First-principles data

Q: What does rev-vdW-DF2 give for ordered GeS$_{0.5}$Se$_{0.25}$Te$_{0.25}$ (Pmm2) (remark: doubtful)?
A: The CBM effective mass is 0.15 m_0.